DFT results

| formula | symmetry | case | theory | remark | result |
|---|---|---|---|---|---|
| amorphous indium germanium oxide with In:Ge = 5:1 | - | - | HSE | a learned potential made the glass; not checked against measurements | In contribution to the valence band maximum 6 %; Ge contribution to the valence band maximum 0 %; O contribution to the valence band maximum 94 % |
| Cl atom adsorbed on the Mo(321) surface | - | - | RPBE//rev-vdW-DF2 | the same calculation in rev-vdW-DF2 missed its lab check on binding energies | free energy of adsorption with harmonic vibrational contributions at 200 °C and 10 Pa -3.28 eV; free energy of adsorption with harmonic vibrational contributions at 300 °C and 10 Pa -3.07 eV; free energy of adsorption with harmonic vibrational contributions at 400 °C and 10 Pa -2.87 eV |
| hydroxylated (0001) surface of wurtzite ZnO with 5.6 nm⁻² bridging OH, after Cl-for-OH exchange of 3.7 nm⁻² | - | 1.08 nm² cell | r2SCAN+rVV10 | the polar slab has an unscreened field | vacuum level shift relative to the unmodified surface, referenced to the electrostatic potential deep in the slab 2.34 eV |
| a-InGaO (In:Ga = 1:1) | - | 13 non-hydroxyl O atoms (those within 4 Å of the defect) at interstitial H (charge +1; as a hydroxyl; nearest metals In at 2.6 Å, In at 2.7 Å, Ga at 2.8 Å, In at 2.8 Å and Ga at 2.9 Å) | r²SCAN | not checked against measurements; a learned potential made the glass; without the cell's charged background, about 0.2 eV higher per unit of positive charge | average O 1s XPS binding-energy shift (initial-state approximation, referenced to the same atoms without the defect) 0.16 eV |
| indium gallium zinc oxide (InGaZnO₄) | P2/m | N-Sn pair (N_O–Sn_Ga), Ga and Zn ordered in rows, charge +1, spin 1/2, on the O site with 2 Ga and 2 Zn at a mean 2.03 Å, about C1 symmetry, nucleus: N with 1 Ga at 1.92 Å, 1 Zn at 1.98 Å and 1 Sn at 2.03 Å, part of the defect and with the most spin | HSE | - | integrated p spin density inside the atomic PAW sphere 0.545 electrons |
| unsupported 4-cation-layer (100) slab cleaved from ferroelectric o-HfO₂ (Pca21) | - | polar axis c, with 2 H2O taken up on each face per 25 Å² cell | r2SCAN+rVV10 | not checked against measurements; sensitive to the arrangement of H; the k-mesh can miss a band edge | electron affinity from the bulk CBM, averaged over both surfaces 0.88 eV |
| gas-phase dissociation nBuSH → CH3CH2CH2CHSH + H | - | parent molecule: 1-butanethiol | B2GP-PLYP-D3(BJ)//ωB97X-D3(BJ) | not checked against measurements | dissociation energy at 0 K 3.88 eV |
| gaseous Si(NMe2)3(OiPr)⁺ | - | doublet, cation of: tris(dimethylamino)(isopropoxy)silane | ωB97X-D3(BJ) | - | E_ZPE 9.531 eV |